DFT results

Compound, Case, Theory, Spin density integrated over the atom's Voronoi cell [electrons]
diamond cubic Si, "Nᵢ, charge 0, spin 1/2, about Cs symmetry, nucleus: Si with 1 N at 1.73 Å and 3 Si at 2.29 to 2.65 Å, with the most spin", DD-PBE0 on HSE06 geometries, 0.376